First-principles data

| formula | system | functional | remark | result |
|---|---|---|---|---|
| the reaction CH3C(O)2CHC(CH3)O* → CH3C(O)2CHC(CH2)O* + H* on Mo(110) | - | harmonic transition-state theory on RPBE//rev-vdW-DF2 | - | log10 of the forward rate constant in s⁻¹ at 200 °C 8.1; log10 of the forward rate constant in s⁻¹ at 300 °C 8.9; log10 of the forward rate constant in s⁻¹ at 400 °C 9.5; common logarithm of the rate constant of the back reaction in s⁻¹ per site, at 300 °C and unit coverages 4.8 |
| reaction Ru(Me-amd)2(CO)2* + O* → Ru(CH3NC(CH3)NCH2)(Me-amd)(CO)2* + OH* on Ru(0001) | Me-amd: N,N'-dimethylacetamidinate | harmonic transition-state theory on r2SCAN+rVV10//rev-vdW-DF2 | the same calculation in rev-vdW-DF2 missed its lab check on barriers | log10 k_fwd (s⁻¹ per site, unit coverages) at 200 °C -3.1; log10 k_fwd (s⁻¹ per site, unit coverages) at 300 °C -0.2; log10 k_fwd (s⁻¹ per site, unit coverages) at 400 °C 1.8; common logarithm of the rate constant of the back reaction in s⁻¹ per site, at 300 °C and unit coverages -7.1 |